First-principles data

r²SCAN on r²SCAN+rVV10 geometries run on Mo(110)-(2×1)-O (θ = 1/2, 3-fold hollow sites), C atom (in C3H7Cl2Si; bonded to 2 H, C and Si) of reacted Si(nPr)Cl3 (split into C3H7Cl2Si (on O) and Cl (on Mo)), at a coverage of 0.89/nm² (remark: other products may be lower) finished: C Bader charge (ground state) = -0.76 e, C Bader charge (core-hole state, incl. hole charge) = -1.42 e, Bader electron gain ΔN of the adsorbate in response to core ionization (overestimates the transferred charge) = 0.31
r²SCAN on r²SCAN+rVV10 geometries run on adsorbate-free Ru (0001) facet, C atom (in C6H18N3Si; bonded to 3 H and N; C-N 1.45 Å) of reacted SiH(NMe2)3 (split into C6H18N3Si (on Ru) and H (on Ru)), at a coverage of 0.99/nm² (remark: other products may be lower) finished: C Bader charge (ground state) = 0.34 e
r²SCAN on r²SCAN+rVV10 geometries run on hydroxylated monoclinic HfO2(001), with 7.6 bridging OH per nm², C atom (in C8H25HfN4; bonded to 3 H and N; C-N 1.47 Å; one of 2 alike) of reacted Hf(NMe2)4 (turned into C8H25HfN4 (with H from the slab, on Hf and O)), coverage 0.95 per nm² (remark: other products may be lower) finished: C Bader charge (ground state) = 0.37 e, C Bader charge (core-hole state, incl. hole charge) = -0.82 e, Bader electron gain ΔN of the adsorbate in response to core ionization (overestimates the transferred charge) = 0.14
r2SCAN run on alpha-quartz SiO2 (P3221), C on O's site next to S on O's site, charge 0, atom: C with 1 S at 1.78 Å and 2 Si at 1.79 Å, part of the defect finished: net Bader charge on C in the ground state = -1.80 e
r²SCAN on r²SCAN+rVV10 geometries run on Si(100)-(2×1), with one H on each dimer atom, C atom (in C6H18N3Ti; bonded to 3 H and N; one of 6 alike) of the adsorbed product of the step Si-H* + Ti(NMe2)4 → Si-Ti(NMe2)3* + HNMe2, coverage 0.85 per nm² (remark: the product may have lower forms) finished: C Bader charge (ground state) = 0.39 e, C Bader charge (core-hole state, incl. hole charge) = -0.75 e, Bader electron gain ΔN of the adsorbate in response to core ionization (overestimates the transferred charge) = 0.19, initial-state C 1s CLS range over like atoms (max − min) = 0.12 eV
r²SCAN on r²SCAN+rVV10 geometries run on adsorbate-free Ir (111) facet, C atom (in C14H17Ru; bonded to 3 H and C) of the adsorbed product of the step Ru(EtCp)2 → C14H17Ru* + H* (Ru(EtCp)2 dissociates at a C-H bond of an ethyl's CH3), at a coverage of 0.98/nm² (remark: the product may have lower forms) finished: C Bader charge (ground state) = -0.01 e, C Bader charge (core-hole state, incl. hole charge) = -1.07 e, Bader electron gain ΔN of the adsorbate in response to core ionization (overestimates the transferred charge) = 0.45